1. MgCd₂ZnSe₄ [I4̄2m], temperature: 600, bands: hse06, carriers: electrons, doping: 19: r²SCAN's bands fitted to HSE06's (with spin-orbit coupling) band gap used in the calculation (HSE06 with spin-orbit coupling) 2.07 eV
2. LiBaSb [P6₃/mmc], temperature: 300, mass of: Li, mass: 28.0: Boltzmann equation in r²SCAN+rVV10, with Li's mass set to 28 average lattice thermal conductivity at room temperature (BTE, r2SCAN) with the atomic mass of one element changed 2.68 W/m-K, lattice thermal conductivity along the most conductive direction at room temperature (BTE, r2SCAN, atomic mass of one element changed) 2.79 W/m-K, κ_lat along the lowest-conductivity axis (T = 300 K, BTE, r²SCAN, mass of one atomic species changed) 2.46 W/m-K, κL,max/κL,min at room temperature (r²SCAN, BTE, mass of one element modified) 1.13, isotopically pure average lattice thermal conductivity at room temperature (r2SCAN, BTE, one element's mass changed) 2.71 W/m-K, average phonon linewidth-to-frequency ratio at room temperature from the r2SCAN Boltzmann transport equation with the mass of one element modified 1.56 %
3. LaMn2Si2 [I4/mmm], (105) surface: DFT-r2SCAN E_vac − EF 3.5 eV
4. ScB₆ [Pm3̄m]: DFT-r2SCAN ΔHf -0.2 eV per atom
5. Ta₃SiC [Cmcm], (1 5 0) facet: DFT-r2SCAN γ_surf 2.4 J m-2
6. BaGeTeO₆ [P6̄c2]: DFT-r2SCAN r2SCAN-BTE κl ∥ a at room temperature 11.78 W/m-K, κph(300 K) parallel to b from the Peierls–Boltzmann equation at the r²SCAN level 11.78 W/m-K, r2SCAN BTE lattice thermal conductivity along c at room temperature 5.85 W/m-K, mean free path above which phonons carry half of the heat at room temperature (Boltzmann transport, r²SCAN) 37.2 nm, isotropic average of the lattice thermal conductivity tensor at room temperature without isotopic disorder (phonon Boltzmann equation, r2SCAN meta-GGA) 9.99 W/m-K, four-phonon contribution to the total scattering rate of heat-carrying phonons at room temperature (BTE, r2SCAN) 3.6 %
7. Zn4Te3Se [R3m]: DFT-HSE06 average volume per atom 28 Å³/atom
8. SbTe [P-3m1]: DFT-r2SCAN plasma frequency for light polarized along b 0.52 eV, plasma energy along the c direction 0.29 eV, mean in-plane plasma energy ħω_p from r²SCAN 0.52 eV